HfZrO4 [P21/c], interstitial P / r²SCAN (remark: with the framework broken) / binding energy of one added P atom -5.40 eV
terbium lead carbide Tb$_4$Pb$_2$C [I4/mmm], interstitial P / r²SCAN (remark: 4f moments left out) / binding energy of one added P atom 0.49 eV / volume that one added P atom takes up 16.7 Å³ / change of the cell's net moment with one P atom added 0.00 μB
Cd$_2$TeSe [P$\bar{4}$m2], interstitial P / r2SCAN+rVV10 / binding energy of one added P atom -2.18 eV / volume that one added P atom takes up 27.8 Å³ / change of the cell's net moment with one P atom added 1 μB
hafnium zirconium nitride Hf$_3$ZrN [Cm], interstitial P / r²SCAN / binding energy of one added P atom 1.72 eV / volume that one added P atom takes up 16.2 Å³ / change of the cell's net moment with one P atom added 0.00 μB